Calculated properties

| crystal | case | method | remark | thermodynamically stable charge state with E_F at the 4H-SiC valence band maximum [e] | equilibrium charge state at E_F = E_C in 4H-SiC [e] |
|---|---|---|---|---|---|
| near-interface C_Si defect in SiO2/4H-SiC(11-20) | 2.3 Å into the 4H-SiC from interface 1 | HISS | one site in one model; shallow levels aren't counted | 1 | 0.00 |